## Ta2WAl [P4/mmm], Ge substituting for Al, 1 in 8
HSE results
substitution energy E_sub: 0.13 eV

## Sc3Ni4Ge4 [#71], arsenic-for-germanium substitution (9-fold site), 1 in every 12 substituted
r²SCAN+rVV10 results
substitution energy E_sub: -0.79 eV

## Zr3Ti3Ge2P [#189], niobium-for-titanium substitution, 1 in every 9 substituted
HSE results
remark: doubtful: it includes the strain energy of another functional's geometry
substitution energy E_sub: 0.43 eV

## HgZnS2 [P-4m2], Cl substituting for S, 1 in 16
HSE results
substitution energy E_sub: 0.74 eV

## YRh4CuGa2 [#123], tin-for-gallium substitution (14-fold site), 1 in every 8 substituted
HSE results
remark: doubtful: it includes the strain energy of another functional's geometry
substitution energy E_sub: -0.26 eV

## double perovskite MgLa2GeO6, rhenium-for-germanium substitution, 1 in every 4 substituted
MACE-MPA-0 (machine-learned potential) results
substitution energy E_sub: 1.85 eV

## WCoGe [P31m], Sb substituting for Ge (9-fold site), 1 in 9
optB88-vdW results
remark: doubtful: it includes the strain energy of another functional's geometry
substitution energy E_sub: 0.95 eV

## Ga3AlAs2Sb2 [Pm], Pb substituting for Ga (site 3 of 3), 1 in 12
LDA results
remark: doubtful: it includes the strain energy of another functional's geometry
substitution energy E_sub: 1.36 eV